First-principles data

Within r²SCAN+U, K2FeF5 in C2/m is found to have a mass density of 3.19 g/cc and an energy above the convex hull of competing phases of -19 meV per atom. Experimentally, K2FeF5 (orthorhombic, Pn2_1a, Pna21) has a density of 3.16 g/cm³ (measured density).

Within rev-vdW-DF2, rhombohedral Y4C2Se in R-3m, rhombohedral is found to have a mass density of 5.06 g/cc, an energy above the convex hull of competing phases of 19 meV per atom and an electronic DOS g(EF) of 0.43 per eV per atom.

In2SnSe in I-42d was studied in HSE06, where its theoretical minimum direct band gap equals 0.13 eV.

Within r²SCAN, the (001) face of monoclinic La2IrGe2 in C2/m, monoclinic is found to have an E_vac − EF of 3.00 eV.

The (131) face of orthorhombic Zr2CdIn3 in Cmmm, orthorhombic was studied in r²SCAN (remark: on (131), with the saddle 0.11 eV below the gas), where its energy barrier for dissociating gaseous NH3 on the surface (r²SCAN) equals 0.00 eV.

C16 Zr2Rh was studied in r²SCAN, where its B0 equals 121 GPa.

Within r²SCAN, the (2-10) face of triclinic Hf15RuO32 in P1, triclinic (remark: may be polar) is found to have a surface formation energy of 1.52 J m-2.

cubic Y12Ni6Cd in Im-3, cubic was studied in r²SCAN, where its mass density equals 5.54 g/cc, its energy above the convex hull of competing phases equals 1 meV per atom, its cohesive energy (E_coh) equals 4.42 eV per atom and its electronic DOS g(EF) equals 1.02 per eV per atom.

An isolated O solute atom in monoclinic ZrTa5C6 in C2/m, monoclinic was studied in r²SCAN, where its solution energy of O on the C site equals -3.13 eV, its E_sol(O_C) at the solubility limit equals 1.56 eV and its volume change per O atom substituting for C equals 1.3 Å³.

tetragonal MgCdZn2Te4 in I-4, tetragonal was studied in r²SCAN+rVV10, where its mass density equals 5.19 g/cc, its energy above the convex hull of competing phases equals 9 meV per atom and its cohesive energy (E_coh) equals 2.69 eV per atom.

BaGa2I6 in R3 was studied in HSE06+D3, where its mean atomic volume equals 41.2 Å3/atom.

tetragonal NdGa6 in P4/nbm, tetragonal was studied in r²SCAN+rVV10, where its mean atomic volume equals 19.3 Å3/atom.